Computed values

Ag1 Au1 Ba1 Sb2 (space group No. 119) was studied in r²SCAN+rVV10, where its mean Bader charge on barium atoms equals 1.34 e, its mean Bader charge on silver atoms equals -0.14 e, its mean Bader charge on gold atoms equals -0.68 e and its mean Bader charge on antimony atoms equals -0.26 e.
Within r²SCAN+rVV10, Er3 K3 S8 Zr1 (space group No. 166) is found to have a mean Bader charge on potassium atoms of 0.82 e, a mean Bader charge on erbium atoms of 1.97 e, a mean Bader charge on zirconium atoms of 2.24 e and a mean Bader charge on sulfur atoms of -1.32 e.
Within r²SCAN+U, Rb2NaMn3F12 (space group P-1) is found to have a mean Bader charge on rubidium atoms of 0.93 e, a mean Bader charge on sodium atoms of 0.91 e, a mean Bader charge on manganese atoms of 2.04 e and a mean Bader charge on fluorine atoms of -0.74 e.
Ir1 Ni5 Ti6 (space group No. 12) was studied in DFT-r2SCAN, where its mean Bader charge on titanium atoms equals 1.33 e, its mean Bader charge on nickel atoms equals -1.18 e and its mean Bader charge on iridium atoms equals -2.05 e.
As3 Ni2 Sr3 (space group No. 63) was studied in DFT-r2SCAN, where its mean Bader charge on strontium atoms equals 1.37 e, its mean Bader charge on nickel atoms equals -0.35 e and its mean Bader charge on arsenic atoms equals -1.14 e.
KLiF2 (space group P4/nmm) was studied in DFT-r2SCAN, where its mean Bader charge on potassium atoms equals 0.87 e, its mean Bader charge on lithium atoms equals 0.91 e and its mean Bader charge on fluorine atoms equals -0.89 e.
Within DFT-r2SCAN, Ba2Au3Sn4Sb (space group P-4m2) is found to have a mean Bader charge on barium atoms of 1.31 e, a mean Bader charge on gold atoms of -1.03 e, a mean Bader charge on tin atoms of 0.23 e and a mean Bader charge on antimony atoms of -0.46 e.
ordered Zr₀.₇₅Ti₀.₂₅O₂ (space group No. 121) was studied in DFT-r2SCAN, where its mean Bader charge on zirconium atoms equals 2.71 e, its mean Bader charge on titanium atoms equals 2.31 e and its mean Bader charge on oxygen atoms equals -1.30 e.
Fe1 Ge4 P4 (space group No. 1) was studied in DFT-r2SCAN, where its mean Bader charge on iron atoms equals 0.26 e, its mean Bader charge on germanium atoms equals 0.54 e and its mean Bader charge on phosphorus atoms equals -0.60 e.
Be3 O5 Rb4 (space group No. 15) was studied in DFT-r2SCAN, where its mean Bader charge on rubidium atoms equals 0.83 e, its mean Bader charge on beryllium atoms equals 1.73 e and its mean Bader charge on oxygen atoms equals -1.70 e.
C11H5F4NO (space group P-1) was studied in r²SCAN+rVV10, where its mean Bader charge on carbon atoms equals 0.37 e, its mean Bader charge on hydrogen atoms equals 0.25 e, its mean Bader charge on oxygen atoms equals -1.26 e, its mean Bader charge on nitrogen atoms equals -1.34 e and its mean Bader charge on fluorine atoms equals -0.67 e.
Au1 Sn6 Ti10 (space group No. 162) was studied in DFT-r2SCAN, where its mean Bader charge on titanium atoms equals 1.10 e, its mean Bader charge on gold atoms equals -1.59 e and its mean Bader charge on tin atoms equals -1.57 e.